Simulation summary

formula; case; theory; remark; infrared intensity per cell for polarization perpendicular to the surface [km/mol]
a-SiO2 with 4.1 surface OH sites per nm²; "band of the bend of OH bonded to Si (the highest in wavenumber of 3 such; one mode per cell) at the reacting site before the step O-H* + SiMe3(NC4H8) → O-SiMe2(NC4H8)* + CH4, 1.5 nm² cell"; r²SCAN+rVV10; "not checked against measurements; one small patch, and a learned potential made the glass"; 12
OH-terminated monoclinic HfO2(001) (7.6 bridging OH nm⁻²); "band of the bend of OH bonded to two Hf (the 2nd highest in wavenumber of 4 such; one mode per cell) at the reacting site after the step O-H* + O-HfCl3* → (O)2HfCl2* + HCl (earlier: HfCl4 binds at O-H and loses Cl as HCl; one surface proton had also moved), 1.1 nm² cell"; GGA-PBEsol; "not checked against measurements; the product may have lower forms"; 22
a-InGaZnO4 with 6.9 surface OH sites per nm²; band of the O-H stretch of hydrogen-bonded OH bonded to Ga and In (one mode per cell) at the reacting site before the step O-H* + O-SiH2(NHtBu)* → (O)2SiH2* + tBuNH2 (earlier: SiH2(NHtBu)2 binds at O-H and loses NHtBu as tBuNH2), 1.2 nm² cell; rev-vdW-DF2; "not checked against measurements; one small patch, and a learned potential made the glass"; 170
H-terminated Si(100)-(2×1) (one H per dimer atom); band of the antisymmetric deformation of CH3 bonded to C (2 modes per cell) at the reacting site after the step Si-H* + Ru(EtCp)(dmpd) → Si-Ru(EtCp)* + Hdmpd (dmpd = 2,4-dimethylpentadienyl), 1.2 nm² cell; r²SCAN+rVV10; "not checked against measurements; the product may have lower forms"; 1.2